Task: estimate the HSE06 on r2SCAN geometries result for an O atom (bonded to 1 In and 2 Ga; 2.51 Å from the defect) at an O vacancy holding one H (charge -1; as H on metal; the missing O was bonded to 2 In, 1 Ga and 1 Zn; nearest metals Zn at 1.8 Å, In at 1.8 Å, Ga at 1.9 Å, In at 2.7 Å and Ga at 3.3 Å) in melt-quenched amorphous InGaZnO₄ (quench rate 270 K/ps) (remark: such values missed their lab check; a learned potential made the glass; it may ionize in a larger cell; metals trap two of the electrons, and in HSE06 such forms are almost never as stable as charge +1; includes a lasting rearrangement of the glass; the sign means little, as η is near 1).
Answer: ¹⁷O C_Q 4.94 MHz